First-principles data

RbSnCl2I (110) surface (P-1, triclinic), 13.8 Å film / DFT-PBEsol / electron affinity (EA) 3.25 eV
Sn4PtS10 (C2/m, monoclinic), freestanding sheet, 1 layer / r2SCAN+D3(BJ) / electron affinity (EA) 4.84 eV
Cs2PdTe2 (Immm), (100) surface, 8.1 Å film / rMS-RPBEl / electron affinity (EA) 2.03 eV
NaNiO6I (11-20) surface (P312, trigonal), 9.9 Å film / DFT-PBEsol / electron affinity (EA) 6.38 eV
Rb2NaRhF6 (110) surface (Fm-3m, cubic), 12.0 Å film / DFT-r2SCAN / electron affinity (EA) 3.38 eV
Pb3CdSSe3 (Cm), (010) surface, 4.2 Å film / HLE16 / electron affinity (EA) 3.41 eV
InGa4NAs4 (11-20) surface (R3m, rhombohedral), 7.8 Å film / DFT (LDA) / electron affinity (EA) 4.36 eV
Sr2CuP2O8 (C2/m), (001) surface, 18.8 Å film / HISS (remark: not the ground state) / electron affinity (EA) 3.12 eV
CdGe2O5 (010) surface (P-1, triclinic), 9.9 Å film / SOGGA / electron affinity (EA) 5.01 eV
K2YO6I (Fm-3m), (110) surface, 11.6 Å film / DFT-PBEsol / electron affinity (EA) 3.99 eV
In2AlAs3 (10-10) surface (P63mc, hexagonal), 10.9 Å film / DFT-HSE06 / electron affinity (EA) 3.89 eV
Ba2HfS2Se2 (100) surface (I4/mmm, tetragonal), 7.4 Å film / DFT-r2SCAN / electron affinity (EA) 3.15 eV
NaLiTe (Pnma), (010) surface, 11.4 Å film / DFT (LDA) / electron affinity (EA) 2.78 eV
CrSiTe3 (R-3, rhombohedral), freestanding sheet, 1 layer / DFT (LDA) (remark: doubtful: the k-points may have missed a band edge, or a crossing of bands) / electron affinity (EA) 4.64 eV
Ga2Al3As2Sb3 (R3m), (11-20) surface, 8.4 Å film / DFT-HSE06 / electron affinity (EA) 3.87 eV
Pb2O3 (Pnma), (001) surface, 5.9 Å film / WC / electron affinity (EA) 3.77 eV
In2Ga2BAs5 (11-20) surface (R3m, rhombohedral), 8.0 Å film / v2-sregTM / electron affinity (EA) 4.11 eV
Cu2AlBSe4 (100) surface (I-4, tetragonal), 10.8 Å film / DFT-PBEsol / electron affinity (EA) 5.13 eV
In2SeS (Pmn21), sheet, 2 layers / r2SCAN+D3(BJ)-ATM+SOC / electron affinity (EA) 4.44 eV
InGaNSb (100) surface (Pmn21, orthorhombic), 7.6 Å film / GAM / electron affinity (EA) 3.99 eV
BiSb3Te6, thin film exposing the (010) face, about 8 Å thick (on the ordered crystal's own axes), with S for the outermost Te / DFT-HSE06 / electron affinity (EA) 4.23 eV
YBiSe (100) surface (P4/nmm, tetragonal), 8.4 Å film / AM05 / electron affinity (EA) 3.88 eV
FrCdI3 (001) surface (C2/m, monoclinic), 12.2 Å film / DFT-r2SCAN / electron affinity (EA) 2.60 eV
GaAlS3, neutral sulfur-site vacancy (next to 3 Al and 1 Ga) in a sheet, 20-atom cell / mTASK (remark: doubtful) / electron affinity (EA) 2.81 eV